Simulation summary

Ca2 Ni1 in Pnma by r2SCAN meta-GGA → spin polarization of the current (negative for minority spin) 0.00 %, ω_p,min over all directions 2.51 eV, plasma frequency maximized over polarization directions 2.81 eV, ρλ 26.8 10⁻¹⁶ Ω m², resistivity × electron MFP, best axis 24.5 10⁻¹⁶ Ω m², worst-axis ρλ product 32.9 10⁻¹⁶ Ω m²
Sc2 Ti1 in P6/mmm by r2SCAN meta-GGA → spin polarization of the current (negative for minority spin) 0.00 %, ω_p,min over all directions 3.53 eV, plasma frequency maximized over polarization directions 4.45 eV, ρλ 9.7 10⁻¹⁶ Ω m², resistivity × electron MFP, best axis 7.6 10⁻¹⁶ Ω m², worst-axis ρλ product 11.2 10⁻¹⁶ Ω m²
Ba1 F1 K1 Nb2 O5 in P4/mmm by r2SCAN meta-GGA → spin polarization of the current (negative for minority spin) 0.00 %, ω_p,min over all directions 0.89 eV, plasma frequency maximized over polarization directions 4.76 eV, ρλ 20.8 10⁻¹⁶ Ω m², resistivity × electron MFP, best axis 14.1 10⁻¹⁶ Ω m², worst-axis ρλ product 386.6 10⁻¹⁶ Ω m²
Ba1 O6 Sn2 Tl1 in Fm3̄m by r2SCAN+rVV10 → spin polarization of the current (negative for minority spin) 0.00 %, Fermi velocity (RMS average) 4.06 10⁵ m/s, ω_p,min over all directions 2.47 eV, ρλ 34.7 10⁻¹⁶ Ω m², resistivity × electron MFP, best axis 34.7 10⁻¹⁶ Ω m², worst-axis ρλ product 34.7 10⁻¹⁶ Ω m²
C14 NdOs₂ by r2SCAN meta-GGA → spin polarization of the current (negative for minority spin) 0.00 %, ω_p,min over all directions 3.84 eV, plasma frequency maximized over polarization directions 3.90 eV, ρλ 11.6 10⁻¹⁶ Ω m², resistivity × electron MFP, best axis 10.8 10⁻¹⁶ Ω m², worst-axis ρλ product 12.0 10⁻¹⁶ Ω m²
Ni1 Pt2 V1 in Pmmn by r2SCAN meta-GGA → spin polarization of the current (negative for minority spin) 0.00 %, ω_p,min over all directions 2.66 eV, plasma frequency maximized over polarization directions 4.24 eV, ρλ 13.8 10⁻¹⁶ Ω m², resistivity × electron MFP, best axis 9.8 10⁻¹⁶ Ω m², worst-axis ρλ product 24.1 10⁻¹⁶ Ω m²
Li2BaIr in Cmcm by r2SCAN meta-GGA → spin polarization of the current (negative for minority spin) 0.00 %, ω_p,min over all directions 2.21 eV, plasma frequency maximized over polarization directions 4.84 eV, ρλ 21.9 10⁻¹⁶ Ω m², resistivity × electron MFP, best axis 11.8 10⁻¹⁶ Ω m², worst-axis ρλ product 59.2 10⁻¹⁶ Ω m²
Sb1 Sn2 in R3̄m by r2SCAN+rVV10 → spin polarization of the current (negative for minority spin) 0.00 %, Fermi velocity (RMS average) 5.09 10⁵ m/s, ω_p,min over all directions 1.27 eV, ρλ 139.0 10⁻¹⁶ Ω m², resistivity × electron MFP, best axis 132.3 10⁻¹⁶ Ω m², worst-axis ρλ product 154.4 10⁻¹⁶ Ω m²